At the PET-OMat-S (machine-learned potential) level, WTi2ReS8 (space group P3m1) (remark: doubtful: it includes the strain energy of another functional's geometry) shows an energy of formation of -0.8 eV/atom. According to GGA-PBE, ScAl₂N₃ (space group P6₃mc, no. 186) has a hole mass (harmonic mean over directions) of 2.091 m_e.